Task: estimate the transition-state theory on ωB97M-V//r²SCAN+rVV10 result for the reaction O-H* + Ru(acac)2(CO)2 → O-Ru(acac)(CO)2* + Hacac (Ru(acac)2(CO)2 = bis(acetylacetonato)dicarbonylruthenium) at a full inhibitor layer of bis(dimethylamino)dimethylsilane (bound by SiMe2(NMe2)2 + H* → SiC4H12N* + C2H7N; 2.1 per nm²) on amorphous SiO2 with 4.1 OH per 100 Å² of surface (1.45 nm² supercell, gas pressure 10 Pa) (remark: not checked against measurements; a structure isn't fully relaxed; from a constrained structure, not a true saddle; one patch of a glass that a learned potential made; the slab has a lower form; the top may be a constrained point on the way into the layer; with estimated vibrations).
Answer: log k (base 10, k in s⁻¹) for the surface reaction from the adsorbed state at 250 °C -8.7

Task: estimate the transition-state theory on HSE06-D3(BJ)//r²SCAN+rVV10 result for the reaction [CH3O3S]* + MoO2Cl2 → Cl* + [CH3O3S]MoO2Cl at a full inhibitor layer of methanesulfonic acid (bound by MeSO3H + NH2* → CH3SO3* + NH3; 3.4 per nm²) on a-Si3N4 slab terminated by NH2 (4.3 nm⁻²) and NH (4.3 nm⁻²) (1.16 nm² supercell, gas pressure 10 Pa) (remark: not checked against measurements; from a constrained structure, not a true saddle; its edge-sharing tetrahedra may be unusually reactive; one patch of a glass that a learned potential made; the slab has a lower form; with estimated vibrations).
Answer: log k (base 10, k in s⁻¹) for the surface reaction from the adsorbed state at 400 °C -5.6